Relaxed structures from a DFT study of a Si vacancy near the interface of Si3N4 on Si(001)

They can include metastable forms and reference structures, such as a clean host or a free molecule. Learned potentials proposed many of the starting structures, and made any amorphous part.

A periodic cell (H36N144Si325, charge +2), relaxed in HSE06:
505
Lattice="11.5491 11.5491 0 -11.5491 11.5491 0 0.5542 0.4135 28.1478" pbc="T T T"
Si -4.997 8.946 0.028
Si 6.554 8.947 0.021
H -4.337 14.113 -0.002
H 7.194 14.129 0.01
N -0.133 5.015 0.115
N -5.003 10.634 0.132
N 6.551 10.635 0.123
N -4.674 15.08 0.058
N 6.864 15.098 0.066
N -0.128 16.559 0.12
H 0.083 5.996 0.241
H 0.081 17.542 0.238
N -7.505 15.499 0.472
N 4.037 15.502 0.475
N -7.401 11.773 0.578
N 4.152 11.774 0.575
Si -1.844 12.006 0.801
Si 9.706 12.014 0.79
Si -1.626 4.562 0.976
Si -1.839 8.48 0.962
Si -1.62 16.104 0.984
Si -1.837 20.03 0.958
Si 2.488 3.469 1.143
Si 2.485 15.014 1.148
Si -9.008 11.525 1.235
Si 2.545 11.522 1.236
Si -5.909 15.351 1.222
Si 5.63 15.37 1.233
Si 2.817 7.728 1.348
Si -5.917 11.409 1.415
Si 5.64 11.414 1.406
Si 2.813 19.276 1.353
Si 5.211 7.839 1.55
Si -6.345 7.845 1.559
Si -1.588 2.378 2.207
Si -1.59 13.919 2.22
Si 2.123 5.665 2.346
Si -1.785 6.399 2.371
Si 2.126 17.218 2.362
Si -1.77 17.951 2.375
Si -5.69 5.833 2.548
Si -1.924 10.211 2.487
Si 9.628 10.217 2.476
Si -5.663 17.366 2.511
Si -9.39 9.646 2.584
Si 2.161 9.645 2.586
Si -5.573 13.461 2.589
Si 5.981 13.469 2.578
Si -9.284 13.361 2.704
Si 2.265 13.358 2.707
Si -5.846 9.681 2.947
Si 5.708 9.682 2.93
Si 0.178 6.07 3.695
Si -3.524 13.71 3.727
Si 8.032 13.735 3.711
Si 0.188 17.618 3.71
Si 0.198 2.173 3.776
Si -3.682 6.067 3.776
Si 0.093 9.893 3.771
Si 0.197 13.706 3.789
Si -3.666 17.601 3.767
Si 0.09 21.448 3.761
Si 3.967 5.781 3.882
Si 7.822 9.86 3.942
Si 3.931 17.366 3.939
Si -3.733 9.857 3.96
Si -7.424 13.479 4.076
Si 4.14 13.492 4.06
Si 3.837 9.747 4.227
Si -7.727 9.751 4.235
Si -3.627 4.093 5.116
Si 0.178 4.128 5.104
Si 0.156 7.937 5.142
Si -3.627 15.632 5.114
Si 0.18 15.67 5.111
Si 0.175 19.503 5.145
Si 0.169 0.245 5.172
Si 7.826 7.904 5.23
Si -3.667 11.824 5.236
Si 0.155 11.784 5.197
Si 7.855 11.832 5.201
Si 3.938 7.707 5.313
Si -3.713 7.899 5.251
Si -7.502 15.489 5.296
Si 4.044 15.491 5.306
Si 3.887 19.312 5.404
Si -7.567 11.664 5.525
Si 3.992 11.685 5.5
Si -1.724 4.078 6.508
Si 2.065 4.075 6.545
Si -1.726 15.603 6.508
Si -1.73 19.384 6.534
Si 5.92 7.838 6.598
Si -5.641 7.853 6.617
Si -1.751 7.869 6.557
Si 2.013 7.866 6.612
Si -1.748 11.734 6.608
Si 9.807 11.797 6.562
Si -5.532 15.583 6.557
Si 2.061 15.6 6.559
Si 6.017 15.591 6.561
Si -5.552 11.739 6.699
Si -9.577 11.794 6.718
Si 2.001 11.772 6.696
Si 6.003 11.753 6.687
Si 1.923 19.518 6.747
Si 9.565 9.806 7.763
Si -1.743 2.18 7.918
Si -1.74 5.957 7.938
Si 5.964 9.764 7.949
Si -1.741 13.707 7.923
Si -1.774 17.488 7.935
Si 2.054 2.21 7.966
Si -5.58 5.938 7.963
Si 5.954 5.93 7.956
Si 2.051 5.955 7.958
Si -5.618 9.763 7.987
Si -1.76 9.774 7.957
Si 2.062 9.783 7.973
Si -5.573 13.704 7.984
Si 2.04 13.728 7.993
Si 5.973 13.71 7.982
Si 2.077 17.508 7.955
Si 1.884 21.486 8.183
Si 0.157 2.113 9.313
Si -3.662 5.95 9.315
Si 0.161 5.916 9.332
Si 4.002 5.96 9.286
Si -7.585 9.799 9.345
Si 4.017 9.777 9.314
Si -7.538 13.713 9.295
Si -3.642 13.697 9.32
Si 0.138 13.714 9.349
Si 4.009 13.709 9.299
Si 7.906 13.709 9.312
Si -3.684 17.48 9.314
Si 0.16 17.463 9.275
Si 4.017 17.507 9.296
Si -3.689 9.74 9.353
Si 0.16 9.746 9.359
Si 7.872 9.743 9.379
Si 0.289 23.11 10.393
Si -3.647 11.733 10.607
Si 0.176 11.732 10.634
Si 4.031 11.737 10.594
Si 7.908 11.746 10.6
Si -7.494 11.752 10.612
Si 0.173 4.03 10.731
Si -3.666 4.067 10.716
Si 4.001 4.074 10.681
Si -3.676 7.816 10.745
Si 0.177 7.805 10.747
Si 4.013 7.845 10.7
Si -3.676 15.605 10.723
Si 4.007 15.619 10.688
Si -3.692 19.341 10.737
Si 4.027 19.394 10.701
Si 0.169 15.617 10.79
Si 0.196 19.009 10.986
Si 9.901 11.575 11.828
Si -9.439 11.707 11.902
Si -5.572 11.775 11.94
Si 5.964 11.767 11.924
Si -1.741 11.661 11.969
Si 2.117 11.745 11.958
Si -5.638 15.631 12.05
Si 5.923 15.63 12.049
Si -1.741 4.044 12.077
Si 2.111 4.063 12.088
Si -5.623 7.825 12.111
Si -1.75 7.77 12.109
Si 2.118 7.82 12.121
Si 5.91 7.824 12.108
Si -1.764 15.611 12.104
Si 2.129 15.618 12.113
Si -1.8 19.311 12.146
Si 2.184 19.351 12.179
Si 9.866 13.539 13.182
Si 2.136 2.073 13.319
Si 2.078 9.846 13.33
Si 9.821 9.76 13.346
Si -5.561 9.866 13.282
Si 5.985 9.866 13.277
Si -1.736 13.592 13.274
Si -5.659 13.675 13.322
Si 5.902 13.667 13.312
Si 2.073 21.404 13.335
Si -1.747 9.746 13.356
Si 2.161 13.635 13.361
Si -1.739 5.895 13.586
Si 2.139 5.916 13.598
Si 5.881 5.906 13.566
Si -1.747 17.423 13.633
Si 5.89 17.454 13.568
Si 2.157 17.432 13.651
Si 7.901 13.527 14.477
Si -3.689 13.566 14.535
Si 0.187 2.001 14.575
Si -7.492 10.012 14.57
Si 4.052 10.013 14.569
Si 0.189 13.565 14.594
Si -3.677 9.728 14.684
Si 7.875 9.735 14.667
Si 0.164 9.77 14.714
Si 0.167 21.313 14.72
Si -7.529 13.72 14.774
Si 4.045 13.733 14.794
Si -3.724 5.826 14.919
Si -3.749 17.386 14.941
Si 0.215 5.911 14.983
Si 0.218 17.461 15.012
Si 4.022 5.913 15.113
Si 4.052 17.457 15.143
Si -3.693 11.715 15.924
Si 7.862 11.714 15.913
Si -7.427 8.213 15.975
Si 4.117 8.21 15.969
Si 0.098 11.718 16.019
Si 11.648 11.717 16.016
Si 7.89 15.251 16.046
Si 0.177 3.771 16.082
Si -3.765 7.852 16.148
Si 7.783 7.867 16.145
Si -7.532 11.818 16.124
Si 4.019 11.818 16.126
Si -3.677 15.277 16.088
Si 0.178 15.321 16.106
Si 0.291 7.969 16.244
Si 0.293 19.521 16.257
Si -7.555 15.339 16.563
Si 4.011 15.337 16.583
H -1.926 9.8 17.11
H 9.626 9.801 17.113
Si -1.739 3.136 17.276
Si -1.8 8.312 17.309
Si -1.857 12.222 17.282
Si 9.694 12.218 17.278
Si -1.746 14.691 17.29
Si -1.801 19.862 17.313
Si 2.356 8.675 17.393
Si -5.513 11.695 17.388
Si 6.038 11.693 17.381
Si -9.553 11.78 17.397
Si 1.996 11.781 17.398
Si 2.362 20.226 17.399
Si -5.635 8.521 17.46
Si 5.907 8.522 17.456
Si 6.19 14.741 17.636
Si 1.815 3.298 17.727
Si -5.377 14.752 17.65
Si 1.822 14.848 17.739
N -5.456 10.123 18.163
N 6.095 10.123 18.157
N 2.112 10.24 18.248
N -9.436 10.241 18.25
N 6.296 13.087 18.449
N 1.632 1.633 18.468
N 2.774 7.427 18.537
N -5.267 13.092 18.456
N 1.635 13.183 18.474
N 2.776 18.976 18.54
N -5.897 7.369 18.73
N 5.651 7.369 18.727
H -5.166 6.669 18.807
H 6.385 6.675 18.813
N -1.732 3.981 18.859
N 1.344 4.514 18.931
H 0.045 7.188 18.876
H -4.73 10.087 18.887
H 6.822 10.085 18.88
N -1.735 15.535 18.871
N -4.893 15.873 18.94
N 6.665 15.867 18.924
N 1.347 16.064 18.939
H 0.047 18.737 18.88
N 4.024 5.09 19.425
Si 4.178 6.825 19.404
N -0.405 9.881 19.429
Si -1.605 11.146 19.398
Si 9.945 11.145 19.397
N 4.026 16.639 19.422
Si 4.181 18.374 19.406
N -0.403 21.428 19.431
Si 1.362 7.328 19.53
Si 1.364 18.878 19.535
Si -1.715 8.711 19.619
Si -1.713 20.26 19.622
Si -3.31 4.057 19.663
Si -3.315 15.609 19.671
Si -0.209 4.237 19.752
Si 1.255 10.144 19.786
Si -0.209 15.787 19.759
Si 1.257 21.693 19.789
Si 0.797 1.361 20.042
Si 0.797 12.909 20.045
N -2.781 10.072 20.121
N 8.77 10.072 20.122
N -0.862 12.413 20.211
N 10.688 12.413 20.209
Si -5.126 13.239 20.22
Si 6.427 13.237 20.215
Si -6.173 15.845 20.187
Si 5.382 15.842 20.174
Si 2.478 4.888 20.257
Si 2.482 16.438 20.26
H -1.481 13.189 20.418
H 10.068 13.188 20.415
N 1.643 8.724 20.539
N 1.647 20.274 20.542
N -3.717 14.17 20.614
N 7.834 14.17 20.609
N 0.518 2.919 20.652
N 5.114 14.249 20.69
N -6.437 14.251 20.701
N 0.517 14.467 20.656
N 1.748 6.325 20.807
N -9.94 11.532 20.798
N 1.608 11.53 20.798
N 1.752 17.875 20.811
H -7.538 10.244 20.887
H 4.009 10.24 20.886
N -2.241 7.761 20.987
N -2.24 19.309 20.989
N -3.143 5.046 21.073
H -5.41 8.665 21.055
H 6.139 8.663 21.054
N -3.145 16.595 21.081
N 4.157 7.164 21.176
N 4.161 18.711 21.178
N -0.592 5.056 21.259
N -0.591 16.606 21.266
Si 2.581 7.715 21.525
N -5.546 12.117 21.51
N 6.004 12.117 21.506
Si 2.585 19.265 21.528
H -5.013 5.779 21.588
Si -3.185 9.218 21.601
Si 8.364 9.218 21.601
N 5.792 16.647 21.646
H -5.017 17.332 21.597
Si -1.943 6.148 21.681
N -4.91 9.234 21.734
N 6.64 9.233 21.732
N -5.761 16.651 21.656
Si -1.943 17.696 21.685
N 3.101 4.373 21.805
N 3.105 15.919 21.805
N -7.546 10.403 21.893
N 4.003 10.403 21.892
Si -0.292 3.481 22.038
Si -0.292 15.028 22.042
Si -3.235 15.137 21.992
Si 8.314 15.139 21.986
Si 4.291 5.698 22.205
Si -8.885 11.477 22.228
Si 2.664 11.476 22.227
Si -6.655 13.344 22.16
Si 4.894 13.344 22.153
Si 4.297 17.242 22.202
Si -5.834 10.58 22.296
Si 5.714 10.58 22.293
N -1.756 2.767 22.371
N -8.37 13.127 22.36
N 3.18 13.126 22.356
N -1.756 14.314 22.375
H 0.051 8.744 22.484
H 0.054 20.293 22.484
Si 2.512 3.109 22.831
H -0.526 11.575 22.812
H 11.023 11.58 22.808
Si 2.513 14.656 22.83
N -0.238 7.955 23.047
N -0.235 19.504 23.048
N 2.413 8.079 23.11
N 2.417 19.628 23.113
N 0.83 3.049 23.213
N -2.57 9.542 23.23
N 8.981 9.542 23.229
N 0.831 14.596 23.215
N -2.263 6.417 23.414
N -2.26 17.967 23.417
N -3.538 15.357 23.702
N 8.01 15.358 23.697
Si -1.727 8.083 23.825
N -9.453 10.846 23.799
N 2.096 10.847 23.799
N -0.657 11.533 23.82
N 10.893 11.536 23.816
N -6.104 13.578 23.82
N 5.446 13.579 23.814
Si -1.725 19.633 23.825
N 4.227 5.942 23.911
Si 1.111 7.427 23.935
N -3.32 12.494 23.871
N 8.23 12.495 23.867
Si -2.431 13.961 23.902
Si 9.117 13.963 23.898
N 4.231 17.487 23.909
Si 1.113 18.975 23.936
N -5.485 10.821 24.007
N 6.064 10.821 24.004
N 1.372 5.788 24.101
N 1.373 17.336 24.101
Si -2.317 11.081 24.186
Si 9.234 11.082 24.183
H 4.427 7.929 24.25
Si 2.665 9.256 24.306
H 4.429 19.479 24.251
Si 2.667 20.805 24.308
N 3.086 3.523 24.374
Si -4.956 12.428 24.45
Si 6.594 12.429 24.444
N 3.087 15.07 24.373
Si -3.153 5.324 24.476
H 0.613 5.274 24.537
H 0.615 16.822 24.536
Si -3.151 16.873 24.479
Si 2.838 5.197 24.746
N -7.252 8.833 24.695
N 4.297 8.834 24.692
Si 2.84 16.744 24.744
Si 0.446 2.754 24.838
Si 0.803 11.548 24.773
Si 0.448 14.301 24.84
Si 0.803 23.099 24.77
N -4.503 6.291 24.894
N -4.502 17.839 24.893
Si 5.496 5.636 25.017
Si 5.497 17.184 25.019
N -1.26 2.527 25.065
N -1.259 14.074 25.068
Si -7.08 14.338 25.07
Si 4.47 14.337 25.067
N 1.402 8.445 25.317
Si -5.99 9.773 25.289
Si 5.559 9.772 25.285
N 1.404 19.993 25.318
N 1.298 1.492 25.535
N 1.299 13.039 25.537
N -1.449 19.953 25.549
N -1.451 8.403 25.55
N -6.314 15.686 25.792
N 5.235 15.684 25.792
N 0.403 4.09 25.907
N -2.743 10.836 25.862
N 8.809 10.837 25.859
N 0.404 15.638 25.908
N -2.437 4.887 26.016
N -2.432 16.437 26.018
N 0.345 10.722 26.146
N 0.345 22.272 26.143
N -4.973 12.551 26.195
N 6.576 12.553 26.189
Si 0.112 20.597 26.25
Si -1.239 3.729 26.251
N -4.568 8.837 26.289
N 6.985 8.836 26.285
Si 0.111 9.047 26.252
N -7.621 13.275 26.317
N 3.929 13.273 26.315
Si -1.237 15.277 26.252
Si -4.78 7.069 26.445
Si 6.772 7.068 26.444
Si -2.729 9.225 26.354
Si 8.822 9.225 26.351
N 2.819 5.334 26.489
N -6.791 10.571 26.534
N 4.762 10.57 26.533
N 2.819 16.881 26.488
N 5.195 6.515 26.565
N 5.194 18.062 26.566
Si -9.238 13.268 26.94
Si 2.312 13.266 26.941
H -7.524 10.039 26.979
H 4.029 10.038 26.977
Si -3.551 11.933 27.039
Si 7.998 11.936 27.031
Si -6.51 12.177 27.003
Si 5.041 12.176 27
Si 4.444 5.06 27.069
Si 4.444 16.606 27.069
Si 1.424 4.573 27.163
Si 1.426 16.119 27.163
H -1.291 3.254 27.635
H -1.294 14.803 27.638
Si -2.969 5.09 27.682
N -3.768 6.587 27.704
Si -2.964 16.634 27.684
N -3.764 18.131 27.701
Si 0.445 11.08 27.823
Si 0.444 22.631 27.817
N 2.069 3.183 27.944
N -2.524 12.872 27.914
N 9.022 12.878 27.908
N 2.071 14.731 27.946
N 0.045 9.26 28.022
N -9.521 11.891 28.001
N 2.031 11.889 28.003
N 0.047 20.811 28.02
H -3.167 7.32 28.068
H 2.988 8.328 28.068
N -2.713 8.999 28.063
N 8.838 8.998 28.061
H -3.166 18.864 28.069
H 2.977 19.871 28.074
